{"formula": "C11b MoSi₂ bicrystal with Co-for-Mo substitution at its (112)[11̄0] symmetric tilt boundary", "case": "areal solute density 2.44 atoms/nm²", "xc": "r²SCAN", "shortest Co–Si interatomic distance [angstrom]": 2.32, "QTAIM (Bader) atomic charge of the Co solute [e]": -0.34, "change in grain boundary normal expansion with respect to the clean boundary [angstrom]": -0.03}